Calculated properties

When a Se-on-B substitution in W2FeB2 (space group P4/mbm, no. 127) (substituted fraction x = 1/12) is calculated with DFT-PBEsol, the average DOS within approximately ±0.4 eV of the Fermi level is 0.595 states/eV per atom, the spin polarization near the Fermi level is -26.33 %, the net μ_spin per cell is 7.216 Bohr magnetons and the largest on-site spin moment is 1.444 Bohr magnetons.
When a neutral In vacancy defect (next to 4 In and 8 Sc) in Sc2HfIn3 (space group P4/mmm, no. 123) (supercell of 24 atoms) is calculated with r2SCAN+SOC, the average DOS within approximately ±0.4 eV of the Fermi level is 0.798 states/eV per atom.
We ran DFT-r2SCAN on a neutral Ti vacancy defect in CaTi2Ga4 (space group I4/mmm, no. 139) (supercell of 28 atoms) and found that its average DOS within approximately ±0.4 eV of the Fermi level is 0.722 states/eV per atom.
When a Sn-on-Zn substitution in CaZnIn5 (space group P4/mmm, no. 123) (substituted fraction x = 1/4) is calculated with DFT-PBEsol, the average DOS within approximately ±0.4 eV of the Fermi level is 0.377 states/eV per atom.
When a neutral Lu vacancy defect (17-fold site) in Lu5Si3O (space group Fmmm, no. 69) (supercell of 36 atoms) is calculated with DFT-HSE06, the average DOS within approximately ±0.4 eV of the Fermi level is 0.337 states/eV per atom.
We ran HLE17 on Co3Cu (space group P-6m2) and found that its average DOS within approximately ±0.4 eV of the Fermi level is 0.815 states/eV per atom, its spin polarization near the Fermi level is -73.83 % and its largest on-site spin moment is 1.725 Bohr magnetons.
We ran DFT-HSE06 on Pd6HfGe4 (space group P-6m2, no. 187) and found that its average DOS within approximately ±0.4 eV of the Fermi level is 0.246 states/eV per atom.
We ran r2SCAN+SOC on neutral W on the Al site (next to 6 Al and 6 Ti) in Ti4WAl2C3 (space group R3m, no. 160) (supercell of 40 atoms) and found that its average DOS within approximately ±0.4 eV of the Fermi level is 0.411 states/eV per atom.